Calculated properties

[HSE06 hybrid DFT] orthorhombic ZrTa2C [Cmmm], (100) face, 4.8 Å thick film: density of states within about 0.2 eV of the Fermi level = 0.412 states/eV per atom
[r²SCAN+rVV10] tetragonal Cs2AuMnBr6 [I4/mmm]: largest spin moment on one atom = 3.987 μB
[vdW-DF3-opt1] orthorhombic Cu5P2 [Ibam]: density of states within about 0.4 eV of the Fermi level = 0.276 states/eV per atom
[GGA-PBEsol] MgZn3C4N8 [C2]: volume = 13.2 Å³ per atom